compound; space group; case; functional; remark; result
near-interface Si dangling bond with three Si back-bonds at HfO2/Si(001); -; 0.6 Å into the Si from interface 1, the upper (001) face of Si against HfO2, total charge -1, reaction: Si-H + H in a bond of the channel → bare Si + H2; hybrid DFT (HSE06); "one path at one site in one model; this method missed its lab check"; forward activation energy 0.87 eV
3C-SiC; F-43m, No. 216; Mg-on-Si substitution, net spin 1 μB at charge -1 and 0 μB at charge -2; DD-r2SCAN; such values missed their lab check; "lattice relaxation energy in charge state -1, starting from the relaxed structure of charge state -2 0.39 eV; Huang–Rhys factor S for relaxation in charge state -1 from the geometry of charge state -2 5.6; ħΩ (charge -1, -1/-2 configuration coordinate) 63 meV; lattice relaxation energy in charge state -2, starting from the relaxed structure of charge state -1 0.46 eV; Huang–Rhys factor S for relaxation in charge state -2 from the geometry of charge state -1 6.0; ħΩ (charge -2, -1/-2 configuration coordinate) 70 meV"
Al3Ta; I4/mmm, No. 139; D022 structure, in tension along [100], other stresses relaxed; DFT (r2SCAN); past the first instability in r2SCAN; "E_strain at tensile strain ε = 13.8% 174.9 meV atom⁻¹; E_strain at tensile strain ε = 14.6% 193.9 meV atom⁻¹; E_strain at tensile strain ε = 15% 201.9 meV atom⁻¹; E_strain at tensile strain ε = 15.6% 215.0 meV atom⁻¹; E_strain at tensile strain ε = 16.2% 227.5 meV atom⁻¹; E_strain at tensile strain ε = 17.5% 214.8 meV atom⁻¹"
first intermediate in the aqueous cleavage of the Ge-Ge bond of Ge(OH)3-GeH3 (a cluster model of germanium) by HF with H3O⁺; -; "3 further explicit waters, etchant at 1 mol/L, its parts already together, associative path; at this point: adduct"; B3LYP-D4/C-PCM; -; "Ge–Ge_LG distance (LG: leaving group) 2.442 Å; internuclear separation R(Ge–F) of the new bond 1.823 Å; angle θ between the newly formed bond and the bond to the leaving group (LG) 104 degrees"
a-InGaZnO (In:Ga:Zn = 2:3:1); -; "O vacancy with one H 3.3 Å away (charge 0; as H on metal; the missing O was bonded to 2 In, 1 Ga and 1 Zn; the metals nearest to the vacant site are In at 1.9 Å, In at 2.0 Å, In at 2.6 Å, In at 2.8 Å and Ga at 3.4 Å)"; HSE06 on r2SCAN geometries; "not checked against measurements; a learned potential made the glass; this form is never the stable one in HSE06"; "standard deviation of the full EPR spectrum due to In, Ga and H hyperfine splittings 228.7 mT; root-mean-square width of the entire electron spin resonance spectrum arising from indium, gallium and hydrogen hyperfine interactions (neglecting the nucleus that broadens it most) 86.1 mT; effective fraction of the ~170-atom cell over which the spin is delocalised (participation ratio) 0.049"
CoCl2(10-14) with one added CoCl2 unit; -; reaction CoI* + Cl* + HI(g) → CoI2* + HCl(g) at the added Co atom (originally bonded to 4 Cl), 1.49 nm² cell; r2SCAN+rVV10; not checked against measurements; reaction energy of ligand uptake -0.22 eV
hydroxylated monoclinic HfO2(-111), with 2.3 terminal OH and 2.3 bridging OH per nm²; -; "surface Hf atom (bonded to 6 O, and to N of the adsorbate; 1.8 Å below the adsorbate-free surface's top heavy atom) beside intact adsorbed tBuNH2, coverage 0.76 per nm²"; HSE06 ΔSCF on r2SCAN+rVV10 geometries; "its lab check passed, but had no case like this; less sure for a transition metal in a compound"; Hf 4f7/2 binding energy shift relative to the substrate peak 0.15 eV
bixbyite In2O3; Ia-3, No. 206; Mg-on-In substitution adjacent to a Sn-on-In substitution, charge +1, spin 1/2, on the In site with 6 O at a mean 2.18 Å and the In site with 6 O at a mean 2.19 Å, about C1 symmetry, nucleus: O with 1 Mg at 2.09 Å and 3 In at 2.20 to 2.25 Å, 2.55 Å from the atom with the most spin; hybrid DFT (HSE06); -; "isotropic ¹⁷O HFCC -29.1 MHz; electron–nuclear dipolar coupling constant T for ¹⁷O (A∥ = A_iso + 2T) -25.7 MHz; quadrupolar coupling constant χ of oxygen-17 -1.90 MHz; asymmetry of the EFG tensor 0.77; spin-up minus spin-down electron count in the atom's Voronoi cell 0.153 electrons; s-orbital spin population in the atom's PAW sphere 0.005 electrons"
amorphous Si2N2O with 1.7 NH2, 3.4 OH and 3.4 NH per nm²; -; "surface N atom (bonded to H and Si, and to C of the adsorbate; 1.2 Å below the adsorbate-free surface's top heavy atom) beside reacted CF3COOH (inserted into a surface Si-N bond), coverage 0.85 per nm²"; r2SCAN+rVV10; "one small patch, and a learned potential made the glass; the surface is metastable, as it has a lower form; other products may be lower"; "interatomic distance between bonded N and H atoms 1.01 Å; interatomic distance between bonded N and Si atoms 1.73 Å; length of the N-C bond to the adsorbed species 1.41 Å"
bulk GaF3; R-3c; etch reaction GaF3(s) + 2 NMe3(g) → GaF3(NMe3)2(g); r2SCAN+rVV10; -; overall reaction energy, normalized per atom removed -0.27 eV
fluorine-on-oxygen substitutional defect in amorphous indium-gallium-zinc oxide (In:Ga:Zn molar ratio of 1:4:1); -; at an O site originally bonded to Ga at 1.82 Å, Ga at 1.83 Å, Zn at 2.02 Å, Fermi level at the conduction band minimum, against ½F2 and ½O2; DD-PBE0; "a learned potential made the glass; not checked against measurements; one site in one model; it settled at another place or with other bonds; includes a lasting rearrangement of the glass"; ΔEf (charge +1) 0.01 eV
c-Si; -; Zn at a substitutional site adjacent to an interstitial Cr atom, charge 0, spin 2, about Cs symmetry, nucleus: Si with 4 Si at 2.33 to 2.42 Å and 1 Cr at 2.54 Å, 2.54 Å from the atom with the most spin, mean of 2 alike; r2SCAN on HSE06 geometries; -; spin-up minus spin-down electron count in the atom's Voronoi cell 0.078 electrons
amorphous ternary oxide containing indium and gallium in a mole ratio of 1 to 2; -; "H atom (of a hydroxyl; nearest O at 1.000 and 1.64 Å; its O has Ga at 1.96 Å (which has 5 O), In at 2.17 Å (6 O), In at 2.64 Å (7 O)) at an O vacancy holding two H (charge +2; as one H on metal and a hydroxyl; the missing O was bonded to 1 In and 2 Ga; nearest metals Ga at 1.9 Å, In at 2.2 Å, Ga at 2.5 Å, Ga at 2.8 Å and Ga at 3.6 Å)"; DFT (r2SCAN); "such values missed their lab check, which had only other elements; a learned potential made the glass"; "²H quadrupole coupling constant C_Q 0.189 MHz; asymmetry ηQ of the quadrupole coupling tensor 0.12"
otherwise clean Si(001)-2×1 with one P atom substituted at the nearest equivalent top-layer site that is not bonded to the site; -; "reaction SiH2Cl* → SiH2* + Cl* (decomposition of an adsorbed fragment; the group's Cl moves to a surface Si atom that is three or more bonds from its site, and its Si atom bonds to a surface Si atom that is two bonds from its site) at the two atoms of one dimer (Si-SiH2Cl and Si-Cl), 2.36 nm² cell"; RPBE//r2SCAN+rVV10; "r2SCAN+rVV10 missed its lab check on barriers; a state with two lone dangling bonds may have a lower, spin-polarized form; may be too high, as neighbouring dimers tilt alike at a saddle; the reference surface relaxed to a lower form"; activation energy 0.83 eV
CH3CHCHC adsorbed on Rh(100); -; -; RPBE//rev-vdW-DF2; the same calculation in rev-vdW-DF2 missed its lab check; formation energy with CH4(g) and H2(g) as reference states 4.11 eV
second transition state in the aqueous cleavage of the B-O bond of BF2-OSi(OH)3 (a cluster model of borosilicate glass) by H3PO4 with H3O⁺; -; "3 further explicit waters, etchant at 1 mol/L, its parts already together, associative path; at this point: H transfer"; B3LYP-D4/C-PCM; -; "length of the B–O bond to the leaving group 1.494 Å; magnitude of the imaginary vibrational frequency 596 cm^-1"
InMe3 adsorbed on chlorinated α-Al2O3(0001), with 5.1 terminal Cl and 5.1 bridging OH per nm²; -; coverage 0.73 per nm², reacted: split into InC2H6Cl (with Cl from the surface, on Cl) and CH3 (on Al), 1 In-C bond opened; HSE06-D3//r2SCAN+rVV10; "not checked against measurements; other products may be lower"; reactive adsorption energy E_ads vs. gas-phase adsorbate (more negative = stronger binding) -1.04 eV
amorphous La2O3; -; reaction La-O + NH3 → La-NH2 + H-O of one molecule with one La-O bond, at one 2.46 Å bond picked as typical, with the attacked La bonded to 7 O, and the leaving O to 4 La at angles of 104°, 106° and 135° to the bond; r2SCAN+rVV10; "this method missed its lab check on reaction energies; a learned potential made the glass; other bonds change too; the search is unsure in glasses with a metal; the attacked bond doesn't fully break; includes a lasting rearrangement of the glass"; energy of the product minus that of the free molecule plus the empty glass 0.23 eV
amorphous ternary oxide containing indium and gallium in a mole ratio of 3 to 1; -; "O atom (neighbours Ga at 1.89 Å (which has 4 O), Ga at 1.99 Å (5 O), In at 2.20 Å (6 O), In at 2.31 Å (7 O); 2.47 Å from the defect) at interstitial H (charge -1; as H on metal; nearest metals Ga at 1.7 Å, In at 2.0 Å, Ga at 2.6 Å, In at 3.6 Å and Ga at 3.7 Å)"; HSE06 ΔSCF on r2SCAN geometries; "not checked against measurements; a learned potential made the glass; usually not the lowest form at this charge; without the cell's charged background, about 0.2 eV higher per unit of positive charge"; O 1s XPS binding energy shift vs. the mean over O atoms in the defect-free film -0.11 eV
aqueous conversion of [TeOF(OH)2]⁻ (seesaw, singlet) to [TeO2F]⁻ (trigonal pyramidal, singlet); -; balanced by liquid water; ωB97M-V/SMD//B3LYP-D4 with no outer waters; not checked against measurements; change in standard Gibbs free energy at 25 °C 11.9 kJ/mol
a shorted capacitor of polar (Pca21) ZrO2 (001) between W(110) electrodes; -; 8 cation planes thick, bcc W strained to fit the film, abrupt single-domain model, polarization counted from cubic fluorite, with 1/2 N added for each outermost cation at its top interface; RPBE on r2SCAN+rVV10 geometries; not checked against measurements; "interface-averaged electron Schottky barrier in the up-polarized state minus that in the down-polarized state -0.17 eV; energy per unit area for upward polarization relative to downward 0.07 J/m²"
Si0.5Ge0.5(100)(2×1) with two Cl per dimer (one on each atom); -; "etch step (*Ge)(*Si)GeCl2 + H(g) → (*Si)GeHCl2 + *Ge• (H• breaking the Ge-Ge back bond; once the site has reacted with 1 Cl2), at a site with one Ge that starts bonded to Cl at 2.18, Cl at 2.27, Si at 2.44 and Ge at 2.52 Å, whose 2.52 Å bond breaks, 1.22 nm² cell"; HSE06-D3(BJ)//r2SCAN+rVV10 with a ωB97M-V cluster correction; "r2SCAN+rVV10 missed its lab check on barriers; includes the strain of a crowded layer; its electronic state is in doubt; one random arrangement of the alloy; other bonds change too; semilocal DFT tends to lower or remove radicals' barriers; the saddle may be that of another motion"; "activation barrier from an intermediate 0.31 eV; barrier height relative to the separated reactants 0.16 eV; backward activation energy Ea,b 2.08 eV; overall Ea (max. rise from any state to a later state) 0.31 eV"
the reaction Cu(dmap)2* → Cu(CH3N(CH2)CH2CH(CH3)O)(dmap)* + H* on Al/Cu-terminated θ-CuAl2(101); -; dmap: 1-dimethylamino-2-propoxide; harmonic transition-state theory on rev-vdW-DF2; "this method missed its lab check on barriers; the surface itself rearranges; it probably has a faster way to split"; log10 of the reverse rate constant in s⁻¹ at 300 °C, per site at unit coverages -1.7
MoC; P-6m2, No. 187; vacancy-mediated Hf diffusion, on Mo's site, paired with a vacancy of Mo; PBEsol on r2SCAN geometries; not checked against measurements; solute–vacancy binding energy (positive = attractive) 0.43 eV
Si_C defect near the SiO2/4H-SiC(11-20) interface after nitridation of the SiO2; -; 6.8 Å into the 4H-SiC from interface 2, at a site bonded to 4 Si; hybrid DFT (HSE06); "one site in one model; this method missed its lab check"; effective electron correlation energy, U_eff, of the defect in charge state +1 0.43 eV
the second transition state in the aqueous cleavage of the Si-N bond of SiH(OH)2-NHSiH3 (a cluster model of silicon nitride) by two HF; -; "3 further explicit waters, etchant at 1 mol/L, its parts already together, associative path; at this point: Si-N breaks"; B3LYP-D4/C-PCM; -; "length of the Si–N bond to the leaving group 2.994 Å; magnitude of the imaginary vibrational frequency 74 cm^-1"
amorphous InGaZnO4 with 6.9 OH per nm²; -; "N atom (in C10H31N5Ta; bonded to 2 C and Ta, and to Ga of the surface) of reacted Ta(NMe2)5 (turned into C10H31N5Ta (with H from the slab, on Ga and O)), coverage 0.86 per nm²"; HSE06 ΔSCF on r2SCAN+rVV10 geometries; "not checked against measurements; one small patch, and a learned potential made the glass; the surface is metastable, as it has a lower form; other products may be lower"; shift of the N 1s binding energy relative to N bonded to 2 C and Ta in gaseous Ta(NMe2)5, mean over 5 alike atoms 0.60 eV
amorphous In-Zn oxide (In:Zn = 1:2); -; In atom (bonded to 5 O at 2.02 to 2.26 Å), defect-free, quenched sample 5; HSE06 on r2SCAN geometries; "such values missed their lab check, which had only other elements; a learned potential made the glass; the sign means little, as η is near 1"; ¹¹⁵In nuclear quadrupole coupling constant (C_Q) 265 MHz
amorphous HfO2 on amorphous InGaZnO4; -; "O vacancy with added 2 H (charge +4; 5.5 Å into the amorphous InGaZnO4 from the interface; nearest its centre are H at 1.5 Å, O at 1.9 Å and Ga at 1.9 Å) in a stack"; PBEsol on HSE06 geometries; "atoms' shifts narrowly missed their lab check; one small model of the interface; includes a wider rearrangement of the stack; atoms move off their sites; the passivant doesn't stay bonded at the defect"; "initial-state Zn 2p XPS shift produced by the defect at a single atomic site 3.7 Å from its center 1.24 eV; initial-state Ga 2p XPS shift produced by the defect at a single atomic site 3.9 Å from its center 0.19 eV; initial-state Zn 2p XPS shift produced by the defect at a single atomic site 4.2 Å from its center 0.43 eV; initial-state O 1s XPS shift produced by the defect at a single atomic site 4.4 Å from its center 0.11 eV; initial-state O 1s XPS shift produced by the defect at a single atomic site 4.6 Å from its center -0.08 eV; initial-state In 3d XPS shift produced by the defect at a single atomic site 4.8 Å from its center 0.89 eV"
the reaction HCHO* → CH2* + O* on Mo(110) precovered with 2.3 acac per nm²; -; 1.75 nm² cell, acac: acetylacetonate; rev-vdW-DF2; "not checked against measurements; the layer rearranges into a lower form than its reference; the layer has a lower arrangement that the search missed"; ΔrE for separately adsorbed species -1.66 eV
cubic SrTiO3 (Pm-3m) with H on 4.17% of the O sites (2.1×10²¹ cm⁻³); -; periodic array of neutral dopants, at the undoped r2SCAN lattice; DFT (r2SCAN); the same calculation in HSE06 missed its lab check; relative shift in the optical (conductivity) effective mass caused by the spin–orbit interaction (undoped host, rigid-band model, matched electron concentration) 0.0 %
NbP; I41md; free-standing 0.66 nm thick (112) film, 6 atomic layers, unlike faces with the top one Nb-terminated, with 3.4 Cl atoms/nm² adsorbed in an ordered layer on the top face, 300 K, current along [11-1]; PBEsol + non-self-consistent spin-orbit coupling on rescaled r2SCAN geometries; "not checked against measurements; functionals differ widely on its moments"; "G_ball/W (ΔEF = -0.2 eV) 1.83 G₀/nm; G_ball/W (ΔEF = -0.1 eV) 1.91 G₀/nm; G_ball/W (ΔEF = +0.1 eV) 2.61 G₀/nm; G_ball/W (ΔEF = +0.2 eV) 1.87 G₀/nm"